First-principles data

HSE06 predicts that a pair made of a C-on-Si substitution and a Si vacancy (C_Si–V_Si) in alpha-quartz silicon dioxide (charge -3, spin 1/2, about C1 symmetry, nucleus: O with 1 Si at 1.60 Å, with the most spin) (remark: HSE06, which gave the structure, may spread the hole too far) has a ¹⁷O A_iso of -84.0 MHz, an anisotropic ¹⁷O hyperfine coupling constant b (A∥ = a + 2b) of -93.7 MHz, a ¹⁷O CQ of -9.81 MHz, an EFG asymmetry parameter η of 0.65, a site spin magnetisation (Voronoi-cell integration) of 0.608 electrons and a PAW-sphere s spin population of the atom of 0.014 electrons.
ωB97M-V//ωB97X-D3(BJ) gives the gas-phase conversion of AlCl3 to Al(CH3O)Cl2 via protonolysis by CH3OH with release of HCl a ΔrH(298 K) of 13.9 kJ mol⁻¹, a Gibbs free energy of reaction at 100 °C and 1 bar of 15.0 kJ mol⁻¹, a Gibbs free energy of reaction at 200 °C and 1 bar of 15.7 kJ mol⁻¹, a Gibbs free energy of reaction at 300 °C and 1 bar of 16.4 kJ mol⁻¹ and a Gibbs free energy of reaction at 400 °C and 1 bar of 17.1 kJ mol⁻¹.
RPBE on rescaled rev-vdW-DF2 geometries gives a single Sb-for-Zr substitution 4.6 Å under the terminating Si plane of ZrSi2(021) (axes c < a < b) (remark: the same calculation in rev-vdW-DF2 missed its lab check on pure metals; metastable, as a structure with a displaced host atom lies lower) an E_subst for Sb replacing Zr, with μ(Sb) = E(SbH3, gas) − (3/2)E(H2, gas) and μ(Zr) = E(solid Zr) per atom of 3.79 eV.
HSE06 (relaxed in HSE06) gives O interstitial in amorphous In-Ga-Zn-O (In:Ga:Zn = 3:2:1) (at a site where it rests at charge 0 as a peroxide ion, with O bonded to Ga at 1.89 Å, Ga at 2.06 Å, and O bonded to Ga at 2.08 Å, In at 2.15 Å, In at 2.34 Å) (remark: a learned potential made the glass; not checked against measurements, and a related check on crystals missed; the RPA puts such levels lower in energy; one site in one model) a (0/2-) CTL below the CBM of 0.68 eV.
HSE06//r²SCAN+rVV10 predicts that initially bare α-MoO3(010), after adsorbing 5.4 HF per nm² (1.29 nm² cell) (remark: a rebuilt layer, which a real surface needn't reach; the slab may be too thin) has an energy of the highest occupied electronic state in the slab's upper half, with the vacuum level at zero of -9.03 eV and a conduction band edge of the slab's upper half on the absolute (vacuum) scale of -5.74 eV.
transition-state theory on r²SCAN+rVV10 predicts that HfCl4 adsorbed on a full inhibitor layer of (dimethylamino)trimethylsilane (bound by SiMe3(NMe2) + H* → SiC3H9* + C2H7N; 3.4 per nm²), less one molecule per cell, on amorphous InGaZnO4 with 6.9 OH/nm² (1.16 nm² cell) (remark: not checked against measurements; it binds more strongly between the inhibitors; one patch of a glass that a learned potential made; the slab has a lower form; with estimated vibrations) has an Arrhenius activation energy Ea,des for desorption of the intact molecule, T = 250 °C of 0.39 eV, a base-10 logarithm of the Arrhenius A factor for non-dissociative desorption in s⁻¹ at 250 °C of 16.5, a log10 of the rate constant for non-dissociative desorption in s⁻¹ at 150 °C of 11.8 and a log10 of the rate constant for non-dissociative desorption in s⁻¹ at 250 °C of 12.7.
TASK on r²SCAN geometries predicts that Sn-doped InGaZnO4 (R3m, 6.25% of In sites, 7.7×10²⁰ cm⁻³) (crystal with Ga and Zn in separate layers, periodic array of neutral dopants, at the undoped r2SCAN lattice, no spin-orbit coupling) (remark: not checked against measurements) has a rigid-band EF − E_CBM of the pure host at equal electron concentration of 0.918 eV and a density of states at the Fermi energy for a rigid-band model of the pristine host with equal electron density of 1.5e+21 per eV per cm³.
PBE0-D3(BJ) predicts that the gas-phase reaction HfCp(NMe2)3 + NH3 → HfCp(NH2)(NMe2)2 + HNMe2 (remark: not checked against measurements; the barrier from the reactants' complex may be much higher) has a single-step enthalpy barrier at 298 K from separated reactants of 24.8 kJ mol⁻¹ and a single-step activation entropy from isolated reactants at T = 298 K, p = 1 bar of -175 J/(mol K).